{"compound": "TaNb2CN2", "space_group": "P3m1", "method": "SOGGA", "DOS within ~0.4 eV of E_F [states/eV per atom]": 0.318}
{"compound": "Au2InSb", "space_group": "Pmma", "method": "DFT (PBEsol)", "DOS within ~0.4 eV of E_F [states/eV per atom]": 0.373}
{"compound": "AlPSe3", "space_group": "C2/m", "system": "substitutional arsenic impurity at the phosphorus site (As_{P}), 1 of 6 replaced", "method": "DFT-LDA", "calculated width of the largest electronic gap close to E_F [eV]": 0.542, "calculated energy separation between the highest filled and lowest empty states [eV]": 0.542}
{"compound": "Rb2ZnGe", "space_group": "Cmcm", "system": "neutral Zn-on-Ge antisite, 32-atom cell", "method": "r2SCAN meta-GGA", "average nearest-neighbor outward relaxation at the defect site [Å]": -0.075, "greatest distance moved by any host atom [Å]": 0.283}
{"compound": "Ni3Si (311)", "space_group": "Pm-3m", "system": "t_film = 7.3 Å", "method": "DFT-LDA", "remark": "doubtful: it includes the strain energy of another functional's geometry", "surface energy σ [J/m^2]": 2.80}
{"compound": "TiCuO3", "space_group": "P-1", "system": "neutral vacant titanium site (Va_{Ti}), supercell size: 30 atoms, reference: pure elements", "method": "HSE06 hybrid DFT", "remark": "doubtful: it includes the strain energy of another functional's geometry", "formation energy [eV]": 14.94}
{"compound": "M-type TaLuO4", "space_group": "C2/c", "system": "substitutional phosphorus impurity at the oxygen site (P_{O}) (3-fold site), 1 of 16 replaced", "method": "DFT (PBEsol)", "substitution energy [eV]": 7.60}
{"compound": "Cd2SSe", "space_group": "Pmmn", "method": "N12-SX", "calculated smallest valence-to-conduction band gap at the same k-point [eV]": 0.658}
{"compound": "RhMn4Ta5 (101)", "space_group": "P4/mmm", "system": "t_film = 11.8 Å", "method": "DFT (PBEsol)", "remark": "doubtful: two programs disagree under PBEsol", "total magnetic moment per atom [μ_B/atom]": 0.17}
{"compound": "Ni3PdPtFe5 (010)", "space_group": "Amm2", "system": "t_film = 5.4 Å", "method": "DFT (PBEsol)", "DOS within ~0.2 eV of E_F [states/eV per atom]": 0.964, "maximum site-projected spin moment [μ_B]": 3.089}
{"compound": "Hf2S (11-20)", "space_group": "P63/mmc", "system": "t_film = 5.0 Å", "method": "DFT (PBEsol)", "DOS within ~0.2 eV of E_F [states/eV per atom]": 1.122}
{"compound": "ZrPdSn", "space_group": "P63/mmc", "system": "neutral Pd-on-Sn antisite, 36-atom cell", "method": "r2SCAN meta-GGA", "average nearest-neighbor outward relaxation at the defect site [Å]": -0.026, "greatest distance moved by any host atom [Å]": 0.297}
{"compound": "Hg2CdSTe2 (100)", "space_group": "Cmc21", "system": "t_film = 13.3 Å", "method": "DFT-LDA", "EA [eV]": 4.64}
{"compound": "Pd3Se (100)", "space_group": "Cmcm", "system": "t_film = 7.7 Å", "method": "r2SCAN meta-GGA", "surface energy σ [J/m^2]": 1.34}
{"compound": "stannite SnCdCu2Te4", "system": "substitutional tungsten impurity at the cadmium site (W_{Cd}), 1 of 4 replaced", "method": "r2SCAN+rVV10", "remark": "doubtful: the moment doesn't fit the electron count, so bands are partly filled on this k-mesh", "calculated energy separation between the highest filled and lowest empty states [eV]": 0.000}
{"compound": "La3GdCd12", "space_group": "P-6m2", "method": "r2SCAN meta-GGA", "total magnetic moment per atom [μ_B/atom]": 0.47}
{"compound": "LiNbO3-type TiMgO3", "space_group": "R3c", "method": "HISS", "calculated width of the largest electronic gap close to E_F [eV]": 5.997, "calculated energy separation between the highest filled and lowest empty states [eV]": 5.997, "experiment": "TiMgO3 (R-3): band gap 3.7 eV (298 K)"}
{"compound": "TaGaO4 (100)", "space_group": "Pna21", "system": "t_film = 8.4 Å", "method": "r2SCAN meta-GGA", "IP [eV]": 7.40}
{"compound": "MoTaSe4", "space_group": "Pm", "system": "atomically thin sheet, number of layers: 3", "method": "r2SCAN+D3(BJ)", "DOS within ~0.2 eV of E_F [states/eV per atom]": 0.490}
{"compound": "Hf4GeC2S", "space_group": "P-6m2", "system": "neutral hafnium self-interstitial (Hf_{i}), 32-atom supercell", "method": "r2SCAN meta-GGA", "DOS within ~0.4 eV of E_F [states/eV per atom]": 0.334}
{"compound": "Fe3C", "space_group": "P6322", "method": "LDA+U", "DOS within ~0.4 eV of E_F [states/eV per atom]": 0.555, "spin polarization ratio near the Fermi energy [%]": -63.20, "maximum site-projected spin moment [μ_B]": 2.761}
{"compound": "AuNiPt4", "space_group": "P4/mmm", "method": "DFT (PBEsol)", "bulk modulus K [GPa]": 251}
{"compound": "Sc4AsTe3 (100)", "space_group": "I4/mmm", "system": "t_film = 5.7 Å", "method": "DFT (PBEsol)", "DOS within ~0.2 eV of E_F [states/eV per atom]": 0.689}
{"compound": "Nb8V2Mo", "space_group": "C2/m", "system": "(100) surface, 7.5 Å film", "method": "DFT (PBEsol)", "surface energy σ [J/m^2]": 2.77}
{"compound": "Al2NiSr", "space_group": "Cmcm", "system": "substitutional silicon impurity at the aluminum site (Si_{Al}), 1 of 16 replaced", "method": "DFT (PBEsol)", "substitution energy [eV]": -0.44}
{"compound": "Sr2Rh4Sn3Bi", "space_group": "P-4m2", "system": "neutral Sn vacancy (5-fold site), 30-atom cell", "method": "r2SCAN+SOC", "DOS within ~0.4 eV of E_F [states/eV per atom]": 0.525}
{"compound": "PdPt14Mn", "space_group": "P4/mmm", "system": "neutral vacant platinum site (Va_{Pt}) (site 4 of 5), supercell size: 32 atoms, reference: pure elements", "method": "HSE06 hybrid DFT", "remark": "doubtful: it includes the strain energy of another functional's geometry", "formation energy [eV]": 1.55}
{"compound": "AlCaSi", "space_group": "I41md", "method": "MVS", "DOS within ~0.2 eV of E_F [states/eV per atom]": 0.304}
{"compound": "Ga2Fe3 (10-11)", "space_group": "R-3m", "system": "t_film = 13.5 Å", "method": "HSE12", "calculated E_gap [eV]": 0.00}
{"compound": "VMoS4", "space_group": "Cm", "method": "r2SCAN+D3(BJ)", "lattice parameter a [Å]": 12.01, "unit-cell parameter b [Å]": 3.169, "cell length c [Å]": 5.508, "crystal density [g cm⁻³]": 4.411, "mean nearest-neighbour distance [Å]": 2.352, "lattice angle β of the conventional cell [°]": 98.76}
{"compound": "Cd7HgS6Se2", "space_group": "P3m1", "system": "Br substituting for Se (next to 4 Cd), 1 in 6", "method": "HSE06 hybrid DFT", "calculated energy separation between the highest filled and lowest empty states [eV]": 0.000}
{"compound": "La2Ni9Si", "space_group": "Cmmm", "system": "neutral La vacancy, 36-atom cell, from the pure elements", "method": "r2SCAN meta-GGA", "formation energy [eV]": 4.59}